Computed values

Task: estimate the r2SCAN on r2SCAN+rVV10 geometries result for the reaction Si-O + HF → Si-F + H-O of one molecule with one Si-O bond in CaMgSi2O6 with an amorphous structure (for cleavage of an individual 1.6 Å Si–O bond chosen for a low-lying transition state, target Si bearing 4 O, departing O shared by 1 Si and 2 Ca at 94° and 134° to that bond) (remark: barely checked against measurements; a learned potential made the glass; other bonds change too; probably about 0.2 eV too low, to judge by coupled cluster on molecules; the search is unsure in glasses with a metal; the attacked bond doesn't fully break).
Answer: relative TS energy ΔETS (w.r.t. the gas-phase reactant and guest-free glass) -0.23 eV

Task: estimate the r2SCAN+rVV10 result for the reaction P(SiH3)3(g) → P(SiH3)2* + SiH3* (dissociative adsorption; P(SiH3)2 goes to the Si adatom and SiH3 to the Si rest atom) at an adatom and the nearest rest atom (bare Si and bare Si) on clean Si(111)-2×2 with adatoms (1.54 nm² cell) (remark: this method missed its lab check on barriers; a spin crossing wasn't calculated).
Answer: TS energy vs. separated reactants -0.89 eV and reverse barrier 1.54 eV

Q: What does RPBE//r2SCAN+rVV10 give for the etch step (*NH)2(*O)Si(OH) + HF(g) + NH3(g) → (*NH)2SiF(OH) + *OH + NH3(g) (HF breaking the Si-O back bond, with NH3 as the proton's relay) on amorphous Si2N2O surface with 1.7 NH2/nm², 3.4 OH/nm² and 3.4 NH/nm² (attack on the 1.66 Å bond of the Si with pre-reaction bonds to O (1.62, 1.66 Å) and N (1.70, 1.73 Å), in a cell of 1.18 nm²) (remark: r2SCAN+rVV10 missed its lab check on barriers; a higher saddle may lie on the way; its edge-sharing tetrahedra may be unusually reactive; one patch of a glass that a learned potential made; one site of one small amorphous model; the surface is metastable, as it has a lower form)?
A: The ETS (relative to separated reactants) is 0.66 eV and the Ea,rev (from adsorbed products) is 1.34 eV.

Task: estimate the r2SCAN+rVV10 result for the reaction Sn-O + NH3 → Sn-NH2 + H-O of one molecule with one Sn-O bond in ZnSnO3 with an amorphous structure (lowest-lying among such bonds considered) (remark: barely checked against measurements; a learned potential made the glass; probably about 0.2 eV too low, to judge by coupled cluster on molecules; the search is unsure in glasses with a metal; the attacked bond doesn't fully break; includes a lasting rearrangement of the glass; a higher saddle may lie on the way).
Answer: relative TS energy ΔETS (w.r.t. the gas-phase reactant and guest-free glass) 1.01 eV

Q: What does PBE0-D3(BJ) on r2SCAN+rVV10 geometries give for the reaction Si-H + HBr → Si-Br + H2 of one molecule with one Si-H bond in amorphous SiCN:H with a hydrogen content of 21 at.% (simulation cell Si46N32C26H28) (one representative site, reacting bond 1.5 Å, attacked Si coordinated by H (1.50 Å) and 3 C (1.78, 1.82, 1.97 Å), leaving H by 1 Si) (remark: barely checked against measurements; the glass is a bond-switching model; other bonds change too; this glass's gap and easiest reactions may be those of defects; probably about 0.2 eV too low, to judge by coupled cluster on molecules)?
A: The relative TS energy ΔETS (w.r.t. the gas-phase reactant and guest-free glass) is 0.62 eV and the barrier to reaction from the molecule's energetically most favourable state beside the bond is 1.24 eV.

Q: What does PBE0-D3(BJ) on r2SCAN+rVV10 geometries give for the reaction Nb-O + H2 → Nb-H + H-O of one molecule with one Nb-O bond in Nb2O5 with an amorphous structure (attack on Nb bonded to 6 O, cleaving one typical 2 Å bond to O that bridges 2 Nb at 163°) (remark: barely checked against measurements; a learned potential made the glass; probably about 0.2 eV too low, to judge by coupled cluster on molecules; the search is unsure in glasses with a metal; reducing the cations instead may be far more favourable; the attacked bond doesn't fully break; a higher saddle may lie on the way)?
A: The relative TS energy ΔETS (w.r.t. the gas-phase reactant and guest-free glass) is 1.70 eV and the barrier to reaction from the molecule's energetically most favourable state beside the bond is 1.29 eV.

Task: estimate the RPBE//r2SCAN+rVV10 result for the etch step (*N)2SiF2 + HF(g) + HF(g) → (*N)SiF3 + *NH + HF(g) (HF breaking the Si-N back bond, with a second HF as the proton's relay; once the site has reacted with 1 HF) on β-Si3N4(10-10) with surface group densities of 4.5 nm⁻² for NH2 and 4.5 nm⁻² for NH (periodic slab with a lateral area of 1.32 nm²) (remark: r2SCAN+rVV10 missed its lab check on barriers; a higher saddle may lie on the way).
Answer: ETS (relative to separated reactants) 0.93 eV and Ea,rev (from adsorbed products) 1.83 eV

Q: What does r2SCAN on r2SCAN+rVV10 geometries give for the reaction Si-H + H2 → Si-H + H2 of one molecule with one Si-H bond in silicon-rich hydrogenated amorphous silicon nitride (SiN:H) with 13% H (modelled as Si52N56H16) (at one 1.48 Å bond picked for a low product, with the attacked Si bonded to 2 H and 2 N, and the leaving H to 1 Si) (remark: barely checked against measurements; the glass is a bond-switching model; other bonds change too; probably about 0.2 eV too low, to judge by coupled cluster on molecules)?
A: The relative TS energy ΔETS (w.r.t. the gas-phase reactant and guest-free glass) is 2.60 eV and the barrier to reaction from the molecule's energetically most favourable state beside the bond is 2.51 eV.

Q: What does RPBE//r2SCAN+rVV10 give for the reaction O-H* + WCl5 → O-WCl4* + HCl (first ligand exchange) on monoclinic HfO2(-111) with hydroxyl coverages of 2.3 OH/nm² (terminal) and 2.3 OH/nm² (bridging) (1.31 nm² slab cell) (remark: r2SCAN+rVV10 missed its lab check on barriers; a higher saddle may lie on the way)?
A: The TS energy vs. separated reactants is 0.27 eV and the Ea,rev (from adsorbed products) is 1.01 eV.

Task: estimate the RPBE//r2SCAN+rVV10 result for the reaction O-W(NtBu)2(NMe2)* + OH → O-W(NtBu)2(OH)* + NMe2 (ligand's substitution by a radical; following O-H* + W(NtBu)2(NMe2)2 → O-W(NtBu)2(NMe2)* + HNMe2; the grafted W is bonded to one O of the surface) on low-cristobalite SiO2(101) with 4.9 single silanol groups per square nanometre (1.63 nm² slab cell) (remark: not checked against measurements; depends on whether the radical takes a hydrogen bond).
Answer: TS energy vs. separated reactants -0.92 eV and Ea,rev (from adsorbed products) 0.63 eV

Task: estimate the r2SCAN on r2SCAN+rVV10 geometries result for the reaction Si-CH3 + HBr → Si-Br + CH4 of one molecule with one Si-CH3 bond in OSG (SiCOH) with one methyl group per three Si atoms (modeled as Si30C10O55H30) (scission of one 1.84 Å bond chosen for its low-lying transition state, with 3 O and 1 C around the attacked silicon and 3 H and 1 Si around the leaving carbon, whose other bonds lie 111°, 111° and 111° from it) (remark: barely checked against measurements; the glass is a bond-switching model; probably about 0.2 eV too low, to judge by coupled cluster on molecules).
Answer: relative TS energy ΔETS (w.r.t. the gas-phase reactant and guest-free glass) 1.55 eV and barrier to reaction from the molecule's energetically most favourable state beside the bond 1.70 eV

Task: estimate the rev-vdW-DF2 on r2SCAN+rVV10 geometries result for the reaction C=C + NH3 → C(NH2)-CH of one molecule with one C=C bond in hydrogenated amorphous carbon with 36 atomic percent hydrogen (simulated as C96H54) (at one 1.35 Å bond picked as typical, with the attacked C bonded to 3 C, and the double bond's other C to 1 H and 2 C at angles of 120° and 124° to the bond) (remark: barely checked against measurements; the glass is a bond-switching model; probably about 0.2 eV too low, to judge by coupled cluster on molecules).
Answer: relative TS energy ΔETS (w.r.t. the gas-phase reactant and guest-free glass) 3.34 eV and barrier to reaction from the molecule's energetically most favourable state beside the bond 3.78 eV

Task: estimate the r2SCAN on r2SCAN+rVV10 geometries result for the reaction B-O + H2 → B-H + H-O of one molecule with one B-O bond in borosilicate glass (Si30B8O72 model, Si:B = 15:4) (at one 1.37 Å bond of the attacked BO3 unit, selected for low transition-state energy, the leaving O bridging 1 B and 1 Si at an angle of 125°) (remark: barely checked against measurements; the glass is a bond-switching model; probably about 0.2 eV too low, to judge by coupled cluster on molecules; the attacked bond doesn't fully break).
Answer: relative TS energy ΔETS (w.r.t. the gas-phase reactant and guest-free glass) 1.94 eV and barrier to reaction from the molecule's energetically most favourable state beside the bond 1.93 eV

Task: estimate the r2SCAN+rVV10 result for the reaction In-O + H2 → In-H + H-O of one molecule with one In-O bond in In2O3 with an amorphous structure (averaged over 3 representative bonds) (remark: barely checked against measurements; a learned potential made the glass; probably about 0.2 eV too low, to judge by coupled cluster on molecules; the search is unsure in glasses with a metal; reducing the cations instead may be far more favourable).
Answer: relative TS energy ΔETS (w.r.t. the gas-phase reactant and guest-free glass) 1.75 eV

Q: What does HSE06-D3(BJ)//r2SCAN+rVV10 give for the ligand transfer F* + B(OCH3)3 → OCH3* + BF(OCH3)2, which hands OCH3 to a top Zn atom (originally bonded to 4 F and 1 O) on surface-fluorinated wurtzite ZnO(10-10), θ(F) = 11.9 nm⁻² (lateral cell area of 1.34 nm²) (remark: r2SCAN+rVV10 missed its lab check on barriers; a higher saddle may lie on the way; a lower path may exist; the saddle covers only a later part of the step; the surface is metastable, as it has a lower form)?
A: The ETS relative to the separated reactants is -0.36 eV.